Simulation summary

With RPBE//r2SCAN+rVV10, we obtain for the reaction H(g) + CH3* → CH2* + H2(g) (abstraction by a radical) at a surface Si atom on otherwise H-covered 3C-SiC(001)-2×1 (next to an H-covered Si atom, in-plane cell area 1.52 nm²) (remark: r2SCAN+rVV10 missed its lab check on barriers; a lower path may exist; the surface has already gained unpaired spins) an activation barrier from the adsorbed state of 0.77 eV.
Calculations on an added F atom (bonded to 1 Zn at 2.09 Å and 2 Hf at 2.19 to 2.52 Å; 0.2 Å into the amorphous HfO2 from the interface) at an O vacancy with added 2 F (charge 0; 1.4 Å into the amorphous HfO2 from the interface) in a stack of amorphous HfO2/amorphous InGa3Zn2O8 heterostructure with DFT-HSE06 (remark: one small model of the interface; includes a wider rearrangement of the stack) yield a fluorine partial atomic charge (IAO scheme, ground state) of -0.61 e.
With rev-vdW-DF2, we obtain for the band of the C-C stretch of CH3 bonded to C (one mode per cell) at the reacting site after the step O-SiMe3* + AlMe2(OiPr) → O-AlMe(OiPr)* + SiMe4 (earlier: SiMe3(NMe2) binds at O-H and loses NMe2 as HNMe2) on OH-terminated α-cristobalite SiO2(101) with 4.9 single Si-OH groups per nm² (slab model with a cell area of 1.6 nm²) (remark: such values missed their lab check in r2SCAN+rVV10; the product may have lower forms) a vibrational frequency in the harmonic approximation of 842 cm^-1.
Calculations on a surface O atom (bonded to H and 3 Y; 0.2 Å above the adsorbate-free surface's top heavy atom) beside reacted HCl (split into Cl (on Y) and H (on O)) on bare bixbyite Y2O3(111) (coverage 0.52 per nm²) with r2SCAN ΔSCF on r2SCAN+rVV10 geometries (remark: its lab check passed, but had no case like this; other products may be lower) yield an O 1s core ionization energy (relative to the vacuum level of the surface with no adsorbate, calibrated using one experimental peak) of 536.46 eV, an oxygen 1s core-electron binding energy shift (ΔCEBE) from the same level in the substrate of 2.65 eV, an initial-state contribution to the substrate-referenced oxygen 1s binding-energy shift of 1.26 eV and a final-state component of the O 1s CLS (referenced to the substrate line) of 1.39 eV.